{"compound": "PrSF", "space_group": "P4/nmm, tetragonal", "method": "HSE06", "magnetization M [μ_B/atom]": 0.67}
{"compound": "GdFClI", "space_group": "R3m, rhombohedral", "method": "rVV10", "magnetization M [μ_B/atom]": 1.75}
{"compound": "wolframite-type NiMoO4", "space_group": "P2/c", "method": "HSEsol", "remark": "not the ground state", "magnetization M [μ_B/atom]": 0.33}
{"compound": "PbCuF6", "space_group": "R-3, rhombohedral", "method": "r2SCAN", "magnetization M [μ_B/atom]": 0.12}
{"compound": "CoPt2Mo", "space_group": "P4/mmm, tetragonal", "method": "OFR2", "magnetization M [μ_B/atom]": 0.58}
{"compound": "Fe2Co4AlGaC2", "space_group": "I4/mmm", "method": "PBEsol", "magnetization M [μ_B/atom]": 0.19}
{"compound": "NaCeSe2", "space_group": "R-3m", "method": "MVS", "magnetization M [μ_B/atom]": 0.25}
{"compound": "Sn2VSe4Te2", "space_group": "C2/m, monoclinic", "system": "on the lattice of VPt2Se4Te2", "method": "r2SCAN+rVV10", "magnetization M [μ_B/atom]": 0.21}
{"compound": "CuNi2Ta", "space_group": "I-4m2, tetragonal", "system": "on the lattice of ZrNi2Cu", "method": "r2SCAN+rVV10", "magnetization M [μ_B/atom]": 0.11}
{"compound": "MgScCo2Ni2", "space_group": "Imm2", "method": "PBEsol+SOC", "magnetization M [μ_B/atom]": 0.41}
{"compound": "CeSH", "space_group": "P63/mmc, hexagonal", "method": "r2SCAN", "magnetization M [μ_B/atom]": 0.33}
{"compound": "CoFeEuP2", "space_group": "I-4m2, tetragonal", "method": "PBEsol+U+SOC", "magnetization M [μ_B/atom]": 1.41}
{"compound": "Mn2Sc3Mg", "space_group": "P4/mmm, tetragonal", "method": "PBEsol+SOC", "magnetization M [μ_B/atom]": 0.50}
{"compound": "Co2TiSc", "space_group": "Cmmm, orthorhombic", "method": "r2SCAN+rVV10", "remark": "doubtful", "magnetization M [μ_B/atom]": 0.27}
{"compound": "RuSrBa2S6", "space_group": "R-3, rhombohedral", "method": "r2SCAN", "remark": "not the ground state", "magnetization M [μ_B/atom]": 0.40}
{"compound": "antiperovskite Mn4N", "method": "HSE03", "magnetization M [μ_B/atom]": 3.08, "observed": "saturation moment per atom 0.24 μB"}
{"compound": "Ni3In", "space_group": "P63/mmc", "system": "+4.5% biaxial strain in the (11-20) plane", "method": "HISS", "remark": "doubtful: the cell isn't fully relaxed", "magnetization M [μ_B/atom]": 0.46}
{"compound": "Fe3Al2Si", "space_group": "P-3m1", "method": "LDA", "magnetization M [μ_B/atom]": 0.16}
{"compound": "L21 AlFeCo2", "system": "-1.2% uniaxial strain along [001]", "method": "PBEsol+SOC", "magnetization M [μ_B/atom]": 1.23, "observed": "unstrained AlFeCo2 (Fm-3m): saturation moment per atom 1.32 μB (low temperature compared to Tc, SQUID magnetometry)"}
{"compound": "Co6Ti4ZrLu", "space_group": "I4/mmm, tetragonal", "method": "r2SCAN", "magnetization M [μ_B/atom]": 0.41}
{"compound": "CoFe2", "space_group": "P-3m1, trigonal", "system": "+3% biaxial strain in the (0001) plane, other dimensions held", "method": "LDA", "magnetization M [μ_B/atom]": 2.30}
{"compound": "ReTiSSe3", "space_group": "P3m1, trigonal", "method": "LDA", "magnetization M [μ_B/atom]": 0.11}
{"compound": "TiRu2CN2", "space_group": "I4/mmm, tetragonal", "system": "on the lattice of Hf2TiCN2", "method": "r2SCAN", "magnetization M [μ_B/atom]": 0.45}
{"compound": "VScF6", "space_group": "Fm-3m, cubic", "method": "PBEsol", "magnetization M [μ_B/atom]": 0.25}
{"compound": "V3Ba2O9", "space_group": "P21, monoclinic", "system": "+1% biaxial strain in the (001) plane", "method": "HSE12", "magnetization M [μ_B/atom]": 0.07}
{"compound": "PRhF6", "space_group": "R-3, rhombohedral", "method": "PBEsol", "magnetization M [μ_B/atom]": 0.25}
{"compound": "In2CdNi9", "space_group": "P-3m1, trigonal", "system": "on the lattice of Pt9CdIn2", "method": "PBEsol", "magnetization M [μ_B/atom]": 0.26}
{"compound": "AlNi7", "space_group": "I4/mmm, tetragonal", "system": "-1.5% biaxial strain in the (100) plane", "method": "MS-B86bl", "magnetization M [μ_B/atom]": 0.43}
{"compound": "Pd3V", "space_group": "Pm-3m, cubic", "system": "+2.25% uniaxial strain along [111]", "method": "PBEsol", "remark": "not the ground state; doubtful", "magnetization M [μ_B/atom]": 0.30}
{"compound": "TlMoOCl4", "space_group": "C2, monoclinic", "method": "r2SCAN+rVV10", "magnetization M [μ_B/atom]": 0.14}
{"compound": "1T-VS2", "system": "+3.38% shear strain between [11-20] and [0001]", "method": "r2SCAN+D3(BJ)", "magnetization M [μ_B/atom]": 0.33}
{"compound": "ordered Ni2Sn0.5Si0.5O4", "space_group": "F-43m, cubic", "method": "LDA", "magnetization M [μ_B/atom]": 0.57}